Compound	Symmetry	System	Theory	Remark	Result
RbNaCuP	P2_1/m, no. 11	-	PBEsol	doubtful	harmonic mean of the directional hole effective masses 1.539 m_0
(110) Ir3Ni surface	Pmmm, no. 47	6.5 Å thick layer	HSE06	-	WF 5.31 eV
Pb3SeSTe	C2/c, no. 15	-	LDA	doubtful: it includes the strain energy of another functional's geometry	formation energy referenced to the Immm phases of Pb3S2Te and Pb3Se2Te 2.214 meV/atom
gamma-GaSe	R3m	V substituting for Ga (site 2 of 2), 25% V	rVV10	doubtful: the moment doesn't fit the electron count, so bands are partly filled on this k-mesh	total magnetic moment per cell 2.237 Bohr magnetons; maximum spin magnetic moment on a single atom 2.077 Bohr magnetons
(100) Zr2Co2Sn surface	P4/mbm, no. 127	3.5 Å thick layer	MGGAC	-	theoretical band-gap energy 0.00 eV
MnVCrWO8	Cmm2, no. 35	-	PBEsol	-	V/N 10.2 Å^3/atom
InN	F-43m, no. 216	Br_N center, 1 out of 16	r2SCAN	-	length of lattice vector a 5.090 angstrom; average distance from the dopant site to its 4 nearest neighbors 2.740 angstrom; volume change per atom 5.563 %
Zr3Nb2MoN6	P3m1, no. 156	Ti_Nb center (site 2 of 2), 1 out of 8	r2SCAN+SOC	-	electronic DOS in a window of about ±0.4 eV centered on the Fermi energy 0.395 states/eV per atom